Calculations on the reaction aniline → C6H6N(CH3)* + H* (in which the surface's O-C bond parts, with what it took from the surface in brackets) on α-cristobalite SiO2(101) slab terminated with OCH3 at 4.9 groups/nm² (1.63 nm² cell, gas at 10 Pa) with transition-state theory on ωB97M-V//r2SCAN+rVV10 (remark: r2SCAN+rVV10 missed its lab check on sticking probabilities; a product has no bond to the surface, and might desorb; with estimated vibrations) yield a log10(net TOF / s⁻¹) at 150 °C, without competing reactions of -32.3, a log10(net TOF / s⁻¹) at 250 °C, without competing reactions of -26.5, a log10(net TOF / s⁻¹) at 350 °C, without competing reactions of -22.6 and a log10(net TOF / s⁻¹) at 450 °C, without competing reactions of -19.8.
Calculations on O-vacancy defect near the interface of an amorphous Al2O3 film on amorphous InGaZn4O7 (0.4 Å into the amorphous Al2O3 from interface 2, at a site bonded to 2 Al + 1 In, Fermi level at the VBM of amorphous InGaZn4O7, against O2 molecules) with r2SCAN (remark: one site in one model; a nearby site is lower; a lower state of another sort isn't counted; includes a wider rearrangement of the stack; not converged with the cell's size; an unsure charge correction; a lower structure may be missing; not checked against measurements) yield a formation energy of the defect with charge q = +2 of 1.49 eV.